Computed values

K2NbSi6O15 (P-1); r2SCAN shifted to the HSE06 gap; refractive index at 589 nm (at 11° from a): 1.60; refractive index at 589 nm (at 39° from b): 1.61; refractive index at 589 nm (at 54° from b): 1.62
inverse spinel CuFe2O4 (Imma); r2SCAN+U; gap slope with pressure: -19.5 meV/GPa; calculated gap slope with log volume: 3.46 eV; calculated least direct gap slope with log volume: 3.74 eV; log moment slope with log volume: 0.14; hydrostatic bulk modulus: 178 GPa
RbCuO (I4/mmm); HSE06; calculated least direct gap: 2.75 eV; calculated band gap with spin-orbit coupling: 2.75 eV
Zr2Ag (I4/mmm); r²SCAN; shear modulus: 42.0 GPa; Young's modulus: 111 GPa; Poisson ratio: 0.33; density: 7.55 g/cm³; hydrostatic bulk modulus: 107 GPa; universal anisotropy index: 1.3
Mg5Zn2Sn (I4/mcm); r²SCAN; field gradient Vzz (Zn): -1.63 ×10²¹ V/m²; field gradient's asymmetry (Zn): 0.45; quadrupole coupling size (Zn): 4.82 MHz; highest NQR line (Zn): 1.40 MHz; field gradient Vzz (Sn): 6.11 ×10²¹ V/m²; field gradient's asymmetry (Sn): 0.00
RbAg2TaS4 (Ama2); r2SCAN+rVV10 shifted to the HSE06 gap; refractive index at 589 nm (along a): 2.32; refractive index at 589 nm (along b): 2.39; refractive index at 589 nm (along c): 2.41
Mg5In2Ga5 (C2/m); r²SCAN; calculated band gap: 0.00 eV
Ge2ON2 (Imm2); r²SCAN; distance to the next valence band: 0.70 eV
DyHo2YN4 (P2/m); HSE06 (remark: 4f levels left out); calculated least direct gap: 0.93 eV
Sr2Zn4Ga3Si (P-4m2); r²SCAN; interband ε2 (0.5 eV): 62; interband ε2 (0.75 eV): 36; interband ε2 (1 eV): 22; interband ε2 (1.25 eV): 17; interband ε2 (1.5 eV): 16; interband ε2 (2 eV): 13
C7H4BrNO3 (P21/c); HSE06; calculated least direct gap: 3.58 eV; calculated band gap with spin-orbit coupling: 3.46 eV
MnRuIrSi (F-43m); r²SCAN; colour CIELAB (L*): 75; colour CIELAB (a*): 3; colour CIELAB (b*): 2; colour CIELAB (C*): 4